DFT results

Te4As3PSe2 (space group Cm) by HSE06+D3(BJ) (remark: doubtful: it includes the strain energy of another functional's geometry) -> alloy formation enthalpy from the R-3m parent compounds Te2As2Se and Te2P2Se 4.653 meV per atom